First-principles data

Task: estimate the HSE06+D3(BJ) result for 2H-tantalum(IV) sulfide (space group P6₃/mmc, hexagonal) (biaxially strained by -1.5% in the (0001) plane).
Answer: near-Fermi-level density of states (DOS, window half-width ≈ 0.2 eV) 0.577 states/eV per atom, E_strained − E_unstrained 7.772 meV per atom and average in-plane normal stress (+ tensile, − compressive) -4.742 GPa

Q: What does DFT-r2SCAN give for GaAlInB₂N₅ (space group Cm, monoclinic) (biaxially strained by -2.4% in the (001) plane)?
A: The lattice parameter a is 15.11 angstrom, the lattice constant b is 2.877 angstrom, the unit-cell parameter c is 4.370 angstrom, the mass per unit volume is 5.508 g/cm³, the average distance from each atom to its closest neighbor is 1.695 angstrom and the shortest Al–neighbor distance in the first coordination shell is 1.862 angstrom.